Simulation summary

According to RPBE//r²SCAN+rVV10, the removal of one surface atom as SiF2(g) on initially bare Si(100), with buckled dimers (p(2×2)), after adsorbing 13.5 F per nm² (1.18 nm² cell) (remark: not checked against measurements; a rebuilt layer, which a real surface needn't reach; an upper bound) has a removal energy (at the easiest site found, with any ligands taken from the surface) of 1.53 eV. According to RPBE//r²SCAN+rVV10, the removal of one surface atom as GeI(g) on clean p(2×2)-reconstructed Ge(100) surface with asymmetric (buckled) dimers after uptake of 12.5 I atoms/nm² (1.28 nm² slab cell) (remark: not checked against measurements; a lower structure may exist; a rebuilt layer, which a real surface needn't reach; an upper bound; may include the layer's own relaxation) has a removal energy (at the easiest site found, with any ligands taken from the surface) of 1.20 eV.